Computed values

## perovskite SrTiO3, (110) film clamped to the lattice of SrNbO3, space group Cc, pseudocubic axes a ≤ b
DFT (LDA) results
remark: not checked against measurements; its symmetry isn't settled
lattice constant a: 3.880 Å
lattice constant b: 3.880 Å
lattice constant c: 3.976 Å
volume per formula unit: 59.78 Å³
mean bond angle at the anions that join octahedra: 168.9 degrees
largest deviation of a cell angle from 90°: 2.9 degrees

## InGaZnO4 (amorphous), Zn atom (bonded to 4 O; 2.11 Å from the defect) at an O vacancy (charge +2; the missing O was bonded to 1 In, 1 Ga and 2 Zn; nearest metals Ga at 2.0 Å, Zn at 2.1 Å, Zn at 2.2 Å, In at 2.4 Å and Ga at 3.5 Å)
DFT-r2SCAN results
remark: such values missed their lab check; a learned potential made the glass
quadrupole coupling C_Q of ⁶⁷Zn: 23.8 MHz
field-gradient asymmetry η: 0.65

## polar orthorhombic (Pca21) Hf0.5Zr0.5O2 with Ba on 3.12% of the cation sites and compensating vacancies on 1.56% of the O sites, (001) film at -1% biaxial strain, one quasi-random Zr16Hf15BaO63 cell, single domain, axis 1 the long one and 3 along the polarization as counted from fluorite
r2SCAN+rVV10 results
remark: not checked against measurements
elastic constant C44: 92 GPa
elastic constant C55: 93 GPa
elastic constant C66: 129 GPa

## amorphous mixed oxide of indium, gallium and zinc in the atomic proportions 1:3:2, O atom (bonded to 1 In, 2 Ga and 1 Zn; 3.13 Å from the defect) at interstitial H (charge -1; as H on metal; nearest metals Zn at 1.7 Å, Zn at 2.1 Å, Ga at 2.5 Å, In at 3.2 Å and Zn at 3.4 Å)
HSE06 on r2SCAN geometries results
remark: such values missed their lab check; a learned potential made the glass; usually not the lowest form at this charge
quadrupole coupling C_Q of ¹⁷O: -2.96 MHz

## HfI⁻ formation by electron attachment to gas-phase HfI2 with loss of a neutral iodine atom
PBE0-D3(BJ)//ωB97X-D3(BJ) results
remark: not checked against measurements; includes a large, rough spin-orbit shift
thermochemical threshold energy at 0 K: 2.94 eV

## GaMe3 adsorbed on bare InP(110), coverage 0.68 per nm², intact
r2SCAN+rVV10 results
remark: at best metastable, as a reacted form is lower in r2SCAN+rVV10
shortest bond from adsorbate Ga to surface P: 2.53 Å
largest change in Ga-C bond length on adsorption: 0.059 Å

## NiSi (space group Pnma), freestanding 0.84-nm-thick (001)-oriented thin film, 12-atomic-layer slab, Si-terminated on both sides, unrelaxed spacing of 0.59 Å to the subsurface Ni layer, ordered F adlayer of 5.9 atoms/nm² on the top surface
PBEsol on rescaled r2SCAN geometries results
remark: this method missed its lab check on elements' work functions
work function (mean of the top and bottom faces): 5.15 eV

## diamond cubic Si, magnesium on a lattice site (Mg_Si), charge -2, Td symmetry, atom: the defect's Mg, with 4 Si as neighbours
PBEsol at r2SCAN's lattice results
single-atom (Einstein) wavenumber (stiffest axis, with all other atoms held, 64-site cell, one k-point): 317 cm-1

## hexagonal La2O3, germanium substitutional on lanthanum (Ge_La), charge +1, atom: O with 5 La at 2.39 to 2.85 Å, 3.6 Å from the defect
r2SCAN ΔSCF results
remark: such values missed their lab check
core-level O 1s binding-energy shift (relative to the same site in the perfect crystal): -0.19 eV
core-level O 1s binding-energy shift (relative to the mean over O's sites in the perfect crystal): -0.45 eV
initial-state part of the O 1s shift (relative to the same site in the perfect crystal): -0.27 eV
final-state (screening) part of the O 1s shift (relative to the same site in the perfect crystal): 0.08 eV

## amorphous In-Ga-Zn oxide (In:Ga:Zn = 2:2:1), Zn atom (bonded to 4 O; 2.49 Å from the defect) at interstitial H (charge -1; as H on metal; nearest metals In at 1.9 Å, In at 2.0 Å, Zn at 2.5 Å, Ga at 2.7 Å and Zn at 3.1 Å)
HSE06 on r2SCAN geometries results
remark: such values missed their lab check; a learned potential made the glass; usually not the lowest form at this charge; includes a lasting rearrangement of the glass
quadrupole coupling C_Q of ⁶⁷Zn: -26.1 MHz

## TiN (100), bare, reaction [C5H7O2]* + Mo(MeCp)(CO)2(NO) → [C5H7O2]Mo(MeCp)(CO)(NO)* + CO (Mo(MeCp)(CO)2(NO) = dicarbonyl(methylcyclopentadienyl)(nitrosyl)molybdenum) at a full inhibitor layer of acetylacetone (enol) (bound by Hacac → C5H7O2* + ½ H2; 3.4 per nm²), less one molecule per cell,, 1.78 nm² slab cell, gas phase at 10 Pa
transition-state theory on rev-vdW-DF2//r2SCAN+rVV10 results
remark: not checked against measurements; an unconfirmed saddle; other bonds change too; with estimated vibrations
log10 of the net rate per site in s⁻¹, ignoring competing reactions (150 °C): -24.1
log10 of the net rate per site in s⁻¹, ignoring competing reactions (250 °C): -20.1
log10 of the net rate per site in s⁻¹, ignoring competing reactions (350 °C): -17.4

## amorphous mixed oxide of indium, gallium and zinc in the atomic proportions 2:1:2, In atom (bonded to 4 O; to 5 O without the defect; 2.55 Å from the defect) at an O vacancy holding two H (charge 0; as two H on metals; the missing O was bonded to 3 In and 1 Ga; nearest metals Ga at 1.9 Å, In at 2.3 Å, In at 2.6 Å, In at 2.6 Å and Ga at 3.3 Å)
HSE06 on r2SCAN geometries results
remark: such values missed their lab check, which had only other elements; a learned potential made the glass
quadrupole coupling C_Q of ¹¹⁵In: -287 MHz

## otherwise H-covered Ge(001) with a (2×1) reconstruction, reaction SiH3CH3(g) → SiH3* + CH3* (dissociative adsorption) at the two atoms of one dimer (bare Ge and bare Ge), 2.56 nm² surface cell
r2SCAN+rVV10 results
zero-point correction to the activation barrier (from the adsorbed state): -0.02 eV
zero-point correction to the transition-state energy (relative to the separated reactants): -0.01 eV
zero-point correction to the adsorption energy before reaction: 0.02 eV
zero-point correction to the reaction energy (from the separated reactants to the product): 0.02 eV

## NH3* + Cl* → NH2* + HCl* over Mo(110) at an Cl precoverage of 8.9 per nm², surface cell area 1.12 nm²
harmonic transition-state theory on RPBE//rev-vdW-DF2 results
remark: the layer rearranges into a higher form than its reference, and a lower one may exist; the barrier may be too high, as the path starts above the reactants' lowest state
log10 of the forward rate constant in s⁻¹ (200 °C, per site at unit coverages): 6.4
log10 of the forward rate constant in s⁻¹ (300 °C, per site at unit coverages): 7.6
log10 of the forward rate constant in s⁻¹ (400 °C, per site at unit coverages): 8.5

## Gd- and F-doped o-Hf0.5Zr0.5O2 (Pca2₁), Gd on 3.12% of cation sites and F on 1.56% of anion sites, stress-free, Zr16Hf15GdO63F SQS supercell, one configuration
DFT-r2SCAN results
mean static permittivity (at fixed strain): 23.7
static permittivity along the long axis a (at fixed strain): 20.4
static permittivity along b (at fixed strain): 25.6
static permittivity along the polar axis c (at fixed strain): 24.9

## H2 adsorbate on a bare m-HfO2(-111) slab, intact molecule, surface coverage 0.76 nm^-2
ωB97M-V//r2SCAN+rVV10 results
adsorption energy (negative if bound): -0.21 eV